Calculated properties

r²SCAN+rVV10 run on Y4Sb2AsS (P2/m) finished: ε″ (interband, 0.5 eV) = 1.9, ε″ (interband, 0.75 eV) = 0.56, ε″ (interband, 1 eV) = 1.8, ε″ (interband, 1.25 eV) = 4.7, ε″ (interband, 1.5 eV) = 6.4, ε″ (interband, 2 eV) = 8.3
DFT (r2SCAN) run on Ti6CTe (R-3m) finished: ε″ (interband, 0.5 eV) = 46, ε″ (interband, 0.75 eV) = 34, ε″ (interband, 1 eV) = 30, ε″ (interband, 1.25 eV) = 31, ε″ (interband, 1.5 eV) = 27, ε″ (interband, 2 eV) = 27
DFT (r2SCAN) run on Ca2MgRh2In3 (Cm) finished: ε″ (interband, 0.5 eV) = 69, ε″ (interband, 0.75 eV) = 46, ε″ (interband, 1 eV) = 31, ε″ (interband, 1.25 eV) = 25, ε″ (interband, 1.5 eV) = 19, ε″ (interband, 2 eV) = 12
DFT (r2SCAN) run on Nb4GaC2 (Cmcm) finished: ε″ (interband, 3 eV) = 15, ε″ (interband, 5 eV) = 11
r²SCAN+U run on Sr3Ti2NbO9 (P-3m1) finished: ε″ (interband, 3 eV) = 0.01, ε″ (interband, 5 eV) = 5.0
DFT (r2SCAN) run on FePt4 (R-3m) finished: ε″ (interband, 3 eV) = 14, ε″ (interband, 5 eV) = 5.3
DFT (r2SCAN) run on ZrPt6Cd (P4/mmm) finished: ε″ (interband, 0.5 eV) = 25, ε″ (interband, 0.75 eV) = 34, ε″ (interband, 1 eV) = 35, ε″ (interband, 1.25 eV) = 34, ε″ (interband, 1.5 eV) = 28, ε″ (interband, 2 eV) = 36
DFT (r2SCAN) run on BaCa2LaAu (P4/mmm) finished: ε″ (interband, 0.5 eV) = 48, ε″ (interband, 0.75 eV) = 31, ε″ (interband, 1 eV) = 28, ε″ (interband, 1.25 eV) = 22, ε″ (interband, 1.5 eV) = 17, ε″ (interband, 2 eV) = 11
DFT (r2SCAN) run on PtCu2Zn3 (P-3m1) finished: ε″ (interband, 3 eV) = 6.8, ε″ (interband, 5 eV) = 6.2
DFT (r2SCAN) run on Hf3NbAl2C2 (P3m1) finished: ε″ (interband, 0.5 eV) = 44, ε″ (interband, 0.75 eV) = 34, ε″ (interband, 1 eV) = 25, ε″ (interband, 1.25 eV) = 20, ε″ (interband, 1.5 eV) = 20, ε″ (interband, 2 eV) = 15
DFT (r2SCAN) run on Co3Rh (Pm-3m) finished: ε″ (interband, 0.5 eV) = 59, ε″ (interband, 0.75 eV) = 40, ε″ (interband, 1 eV) = 31, ε″ (interband, 1.25 eV) = 30, ε″ (interband, 1.5 eV) = 31, ε″ (interband, 2 eV) = 27
DFT (r2SCAN) run on HfIn2 (Cmcm) finished: ε″ (interband, 0.5 eV) = 47, ε″ (interband, 0.75 eV) = 42, ε″ (interband, 1 eV) = 34, ε″ (interband, 1.25 eV) = 27, ε″ (interband, 1.5 eV) = 27, ε″ (interband, 2 eV) = 23